## In2BiSb (P-4m2)
SCAN results
remark: doubtful: it includes the strain energy of another functional's geometry
mixing energy relative to InSb and InBi in the F4̄3m structure: 5.040 meV/atom